DFT results

- amorphous In-Ga-Zn oxide (In:Ga:Zn = 2:1:1), In atom (bonded to 6 O; 3.29 Å from the defect) at an O vacancy (charge +2; the missing O was bonded to 3 In and 1 Ga; nearest metals In at 2.2 Å, In at 2.3 Å, Ga at 2.4 Å, In at 2.5 Å and In at 3.3 Å): r²SCAN (remark: not checked against measurements; a learned potential made the glass; without the cell's charged background, about 0.2 eV higher per unit of positive charge; with the core hole its sign may differ) initial-state ΔBE(In 1s) vs. the In mean in the defect-free film 0.72 eV, initial-state indium 1s core-electron binding energy minus that of the same atom without the defect 0.33 eV
- amorphous In-Ga oxide (In:Ga = 1:1), In atom (with a share of the trapped electrons; neighbours O at 2.14, 2.22, 2.23, 2.25 and 2.42 Å; nearest metal Ga at 2.64 Å; 2.36 Å from the defect) at an O vacancy holding one H (charge -1; as H on metal; the missing O was bonded to 3 In and 1 Ga; nearest metals Ga at 1.5 Å, In at 2.4 Å, In at 2.4 Å, In at 2.5 Å and Ga at 3.6 Å): r²SCAN (remark: not checked against measurements; a learned potential made the glass; it may ionize in a larger cell; metals trap two of the electrons, and in HSE06 such forms are almost never as stable as charge +1; without the cell's charged background, about 0.2 eV higher per unit of positive charge; with the core hole its sign may differ) initial-state ΔBE(In 1s) vs. the In mean in the defect-free film 0.03 eV, initial-state indium 1s core-electron binding energy minus that of the same atom without the defect -0.20 eV
- amorphous indium-zinc oxide (1:3 In:Zn), In atom (bonded to 5 O; 3.64 Å from the defect) at an O vacancy holding two H (charge 0; as two H on metals; the missing O was bonded to 4 Zn; nearest metals Zn at 1.7 Å, Zn at 2.0 Å, Zn at 2.5 Å, Zn at 3.1 Å and Zn at 3.4 Å): r²SCAN (remark: not checked against measurements; a learned potential made the glass; includes a lasting rearrangement of the glass; with the core hole its sign may differ) initial-state ΔBE(In 1s) vs. the In mean in the defect-free film -0.01 eV, initial-state indium 1s core-electron binding energy minus that of the same atom without the defect -0.01 eV
- amorphous indium-gallium oxide (1:2 In:Ga), In atom (bonded to 6 O; 3.99 Å from the defect) at interstitial H (charge +1; as a hydroxyl; nearest metals Ga at 2.2 Å, Ga at 2.4 Å, Ga at 2.7 Å, Ga at 2.7 Å and Ga at 2.8 Å): r²SCAN (remark: not checked against measurements; a learned potential made the glass; includes a lasting rearrangement of the glass; without the cell's charged background, about 0.2 eV higher per unit of positive charge; with the core hole its sign may differ) initial-state ΔBE(In 1s) vs. the In mean in the defect-free film 0.20 eV, initial-state indium 1s core-electron binding energy minus that of the same atom without the defect -0.02 eV
- low-density a-InGaZnO4 (ρ = 5.53 g/cm³), In atom (bonded to 5 O; 3.46 Å from the defect) at interstitial H (charge +1; as a hydroxyl; nearest metals In at 2.5 Å, In at 2.6 Å, Ga at 2.9 Å, In at 3.2 Å and In at 3.5 Å): r²SCAN (remark: not checked against measurements; a learned potential made the glass; without the cell's charged background, about 0.2 eV higher per unit of positive charge; with the core hole its sign may differ) initial-state ΔBE(In 1s) vs. the In mean in the defect-free film 0.01 eV, initial-state indium 1s core-electron binding energy minus that of the same atom without the defect 0.03 eV
- amorphous In-Ga-Zn oxide (In:Ga:Zn = 4:1:1), In atom (with a share of the trapped electrons; neighbours O at 2.10, 2.12, 2.17 and 2.63 Å; nearest metal In at 2.95 Å; 3.96 Å from the defect) at interstitial H (charge -1; as a hydroxyl; nearest metals In at 2.5 Å, In at 2.7 Å, In at 2.8 Å, In at 3.2 Å and In at 3.3 Å): r²SCAN (remark: not checked against measurements; a learned potential made the glass; metals trap two of the electrons, and in HSE06 such forms are almost never as stable as charge +1; includes a lasting rearrangement of the glass; without the cell's charged background, about 0.2 eV higher per unit of positive charge; with the core hole its sign may differ) initial-state ΔBE(In 1s) vs. the In mean in the defect-free film 0.29 eV, initial-state indium 1s core-electron binding energy minus that of the same atom without the defect 0.60 eV
- amorphous In-Ga oxide (In:Ga = 1:5), In atom (with a share of the trapped electrons; neighbours O at 2.14, 2.22, 2.23 and 2.31 Å; nearest metal Ga at 2.74 Å; 2.18 Å from the defect) at an O vacancy (charge 0; the missing O was bonded to 1 In and 2 Ga; nearest metals Ga at 1.6 Å, Ga at 2.1 Å, In at 2.2 Å, Ga at 3.0 Å and Ga at 3.3 Å): r²SCAN (remark: not checked against measurements; a learned potential made the glass; with the core hole its sign may differ) initial-state ΔBE(In 1s) vs. the In mean in the defect-free film 0.26 eV, initial-state indium 1s core-electron binding energy minus that of the same atom without the defect 0.01 eV
- amorphous In-Ga-Zn oxide (In:Ga:Zn = 1:2:1), In atom (bonded to 7 O; to 6 O without the defect; 3.96 Å from the defect) at an O vacancy holding two H (charge 0; as two H on metals; the missing O was bonded to 2 Ga and 1 Zn; nearest metals Ga at 1.7 Å, Zn at 2.6 Å, Ga at 2.6 Å, Ga at 3.1 Å and Ga at 3.1 Å): r²SCAN (remark: not checked against measurements; a learned potential made the glass; includes a lasting rearrangement of the glass; with the core hole its sign may differ) initial-state ΔBE(In 1s) vs. the In mean in the defect-free film 0.63 eV, initial-state indium 1s core-electron binding energy minus that of the same atom without the defect 0.78 eV
- amorphous indium gallium zinc oxide with an atomic ratio of In:Ga:Zn = 5:1:6, In atom (bonded to 6 O; to 5 O without the defect; 2.73 Å from the defect) at interstitial H (charge +1; as a hydroxyl; nearest metals Zn at 2.4 Å, Ga at 2.5 Å, In at 2.7 Å, In at 2.7 Å and In at 3.0 Å): r²SCAN (remark: not checked against measurements; a learned potential made the glass; includes a lasting rearrangement of the glass; without the cell's charged background, about 0.2 eV higher per unit of positive charge; with the core hole its sign may differ) initial-state ΔBE(In 1s) vs. the In mean in the defect-free film -0.04 eV, initial-state indium 1s core-electron binding energy minus that of the same atom without the defect 0.05 eV
- amorphous indium-zinc oxide (1:2 In:Zn), In atom (bonded to 5 O and 1 H; to 6 O without the defect; 2.13 Å from the defect) at an O vacancy holding one H (charge -1; as H on metal; the missing O was bonded to 3 In and 2 Zn; nearest metals In at 1.8 Å, Zn at 2.1 Å, In at 2.3 Å, In at 2.8 Å and Zn at 2.9 Å): r²SCAN (remark: not checked against measurements; a learned potential made the glass; it may ionize in a larger cell; metals trap two of the electrons, and in HSE06 such forms are almost never as stable as charge +1; without the cell's charged background, about 0.2 eV higher per unit of positive charge; with the core hole its sign may differ) initial-state ΔBE(In 1s) vs. the In mean in the defect-free film 0.23 eV, initial-state indium 1s core-electron binding energy minus that of the same atom without the defect 0.59 eV
- amorphous In-Ga-Zn oxide (In:Ga:Zn = 3:2:1), In atom (neighbours O at 2.02, 2.07, 2.18, 2.22, 2.30 and 2.50 Å; nearest metal In at 3.00 Å), defect-free, quenched sample 5: r²SCAN (remark: not checked against measurements; a learned potential made the glass) initial-state ΔBE(In 1s) vs. the In mean in the defect-free film -0.12 eV
- amorphous indium gallium zinc oxide with an atomic ratio of In:Ga:Zn = 3:1:1, In atom (bonded to 6 O; 3.89 Å from the defect) at an O vacancy with one H 2.8 Å away (charge -1; as H on metal; the missing O was bonded to 3 In and 1 Ga; the metals nearest to the vacant site are Ga at 1.4 Å, In at 2.0 Å, In at 2.5 Å, In at 3.6 Å and Ga at 3.9 Å): r²SCAN (remark: not checked against measurements; a learned potential made the glass; metals trap two of the electrons, and in HSE06 such forms are almost never as stable as charge +1; without the cell's charged background, about 0.2 eV higher per unit of positive charge; with the core hole its sign may differ) initial-state ΔBE(In 1s) vs. the In mean in the defect-free film -0.04 eV, initial-state indium 1s core-electron binding energy minus that of the same atom without the defect -0.29 eV